Simulation summary

bare Cu(111), reaction Hf(NMe2)4 → C8H23HfN4* + H* (by C-H scission; Hf(NMe2)4 = tetrakis(dimethylamido)hafnium) at a full inhibitor layer of butylamine (bound by BuNH2 → C4H10N* + ½ H2; 6.1 per nm²), 1.48 nm² cell, gas at 10 Pa
functional: transition-state theory on optB88-vdW//r2SCAN+rVV10
remark: not checked against measurements; a surface atom is drawn up, over an unknown barrier; from a constrained structure, not a true saddle; with estimated vibrations
log10 k_fwd (k_fwd in s⁻¹, adsorbed reactant) at 250 °C: -30.9

boron-containing Σ = 5 (001) twist boundary in face-centred cubic Rh, interstitially segregated, 2.77 solute atoms per square nanometre
functional: r2SCAN
remark: the solute changed the boundary's structure
min. B-Rh interatomic distance, d_min: 2.24 angstrom
QTAIM (Bader) atomic charge of the B solute: 0.07 e
solute-induced expansion normal to the boundary (relative to the clean boundary): 0.10 angstrom

H-terminated Si(001)-(2×1) under −3.0% in-plane strain, reaction SiCl2(g) + H* → SiHCl2* (insertion in a surface bond) at a surface Si atom, lateral cell area of 2.22 nm²
functional: r2SCAN+rVV10
remark: not checked against measurements
forward reaction barrier from the adsorbed state: 0.50 eV
relative energy of the transition state (zero = separated reactants): -0.05 eV
reverse activation barrier E_a(rev): 1.95 eV
overall barrier height, largest energy difference between any state and a later, higher one: 0.50 eV

4H-SiC (P63mc) with Sb on 2.08% of the C sites (1.0×10²¹ cm⁻³), periodic array of neutral dopants, site beside 4 Si (hexagonal), at the undoped r2SCAN lattice, site symmetry 3m, no spin-orbit coupling
functional: r2SCAN
remark: the same calculation in HSE06 missed its lab check; another form is close in energy, and other methods may prefer it
m*_opt ∥ c (undoped host, rigid bands, same n): 0.613 m0
optical effective mass perpendicular to the c axis (undoped host, rigid bands, same electron concentration): 0.374 m0

non-crystalline In–Ga–Zn oxide with [In]:[Ga]:[Zn] = 10:1:1, In atom (bonded to 6 O; 3.63 Å from the defect) at interstitial H (charge +1; as a hydroxyl; nearest metals In at 2.5 Å, In at 2.6 Å, Zn at 2.8 Å, In at 3.1 Å and Ga at 3.3 Å)
functional: LAK on r2SCAN geometries
remark: such values missed their lab check, which had only other elements; a learned potential made the glass
C_Q(¹¹⁵In): 204 MHz

(001)-oriented polar orthorhombic Hf0.5Zr0.5O2 (space group Pca2_1) between short-circuited oxygen-terminated RuO2(100) electrodes, 4 cation planes thick, ordered alloy, rutile RuO2 strained to fit the film, abrupt single-domain model, polarization counted from cubic fluorite, polarity named as it started, at the interface that the polarization points away from
functional: r2SCAN+rVV10
remark: not checked against measurements; the film distorted out of its phase; the film reconstructed here
distance along the interface normal from the film's last cations to the 1st electrode layer: 1.64 angstrom
buckling of the first electrode layer: 0.38 angstrom
Bader charge per unit area of the electrode half nearer the interface: -1.30 e/nm²
avg. Bader charge, outermost film O: -1.10 e
maximum protrusion of film oxygen beyond the film's outermost cations: 1.40 angstrom

self-trapped holes (a peroxide at charge +2) in amorphous In-Ga-Zn oxide (In:Ga:Zn = 5:1:6), on atoms within a few Å of an O site at the top of the valence band, originally bonded to Zn at 1.99 Å, Zn at 2.01 Å, In at 2.10 Å, Zn at 2.17 Å, Fermi level at the conduction band minimum, against the perfect film
functional: HSE06 (relaxed in HSE06)
remark: a learned potential made the glass; not checked against measurements, and a related check on crystals missed; one site in one model
energy required to form the defect in charge state +2: 3.30 eV

surface reaction ScBr* → Sc* + Br* on the Al/Sc-terminated Al3Sc(111) surface
functional: optB88-vdW//rev-vdW-DF2
remark: this method puts whole depositions too far uphill
energy of reaction with all species adsorbed separately: 0.96 eV